HSE06 on r2SCAN+rVV10 geometries predicts that polar orthorhombic (Pca21) ZrO2 with Sr on 6.25% of the cation sites and compensating vacancies on 3.12% of the O sites ((001) film at +2% biaxial strain, one quasi-random Zr30Sr2O62 cell, uniform polarization reversal through the tetragonal structure) (remark: not checked against measurements; the tetragonal structure is distorted; the reversed state isn't stable) has a kinetic barrier to reach the tetragonal polymorph of 13.6 meV per formula unit.